Computed values

r2SCAN predicts that the (001) surface plane of lakargiite (ZrCaO3) (thickness t = 8.3 Å) has an E_vac − E_CBM of 1.87 eV.
LDA predicts that IrPTe(010) [Pca21] (thickness t = 12.1 Å) has an E_vac − E_CBM of 4.61 eV.
r2SCAN+D3(BJ) predicts that a sheet of Mo2S2SeTe [C2/m] (3 layers) (remark: doubtful) has an E_vac − E_CBM of 3.84 eV.
PBEsol gives RuPbTeO6(11-20) [P312] (thickness t = 7.9 Å) an E_vac − E_CBM of 5.57 eV.
HSE06 predicts that dittmarite-type KH2MnPO5(100) (thickness t = 8.5 Å) (remark: not the ground state) has an E_vac − E_CBM of 1.87 eV.
WC gives the (100) surface of Cs2PdH4 [P42/mnm] (12.2 Å film) an E_vac − E_CBM of 0.90 eV.
HSEsol predicts that a sheet of Sn3TiS2Se6 has an E_vac − E_CBM of 5.72 eV.
r2SCAN predicts that InAgTe2(010) [Pna21] (thickness t = 9.1 Å) has an E_vac − E_CBM of 3.92 eV.
r2SCAN predicts that the (0001) surface of α-Ga2O3 [R-3c] (4.5 Å film) has an E_vac − E_CBM of 3.44 eV. In the lab, Ga2O3 (C2/m) shows an electron affinity of 4 eV.
HSE06 gives MgCaGe(001) [Pnma] (thickness t = 4.1 Å) an E_vac − E_CBM of 2.12 eV.
PBEsol+D3 gives wurtzite LiBr(10-10) (thickness t = 14.3 Å) an E_vac − E_CBM of 2.10 eV.
LDA gives the (11-20) surface of Cs2K2HgSb2 [R-3m] (6.1 Å film) an E_vac − E_CBM of 1.13 eV.
r2SCAN gives the (111) surface of Rb2ReI6 [Fm-3m] (6.5 Å film) (remark: not the ground state) an E_vac − E_CBM of 4.17 eV.
rev-vdW-DF2 gives a sheet of AlCl3 [R-3] (1L nanosheet) an E_vac − E_CBM of 2.40 eV.
MS-PBEl predicts that SrHOBr(11-20) [P63mc] (thickness t = 4.1 Å) has an E_vac − E_CBM of 1.48 eV.
PBEsol predicts that CaC2-type BaO2(100) (thickness t = 20.8 Å) has an E_vac − E_CBM of 1.79 eV.
LDA gives a sheet of ScBiSb2Se6 [Cm] (2 layers) (remark: doubtful) an E_vac − E_CBM of 4.75 eV.
LDA gives ordered Bi2S1.5Se1.5(110) [Pmc21] (thickness t = 7.8 Å) an E_vac − E_CBM of 4.49 eV.
N12 predicts that the (110) surface of In3NP2 [Cmc21] (11.5 Å film) has an E_vac − E_CBM of 4.13 eV.
PBEsol predicts that PdRb2N2O4Cl2(100) [Cmce] (thickness t = 7.6 Å) has an E_vac − E_CBM of 3.26 eV.
HSE06 gives the (010) surface of Mg2Nb2O7 [C2/m] (8.7 Å film) an E_vac − E_CBM of 2.76 eV.
HSE06 predicts that PbAg2Br4(110) [C2/m] (thickness t = 12.7 Å) has an E_vac − E_CBM of 3.63 eV.
PBEsol predicts that AlYCO(11-20) [R-3m] (thickness t = 3.4 Å) has an E_vac − E_CBM of 2.26 eV.
SG4 gives MgBa2AsSb(100) [Cmc21] (thickness t = 7.1 Å) an E_vac − E_CBM of 2.98 eV.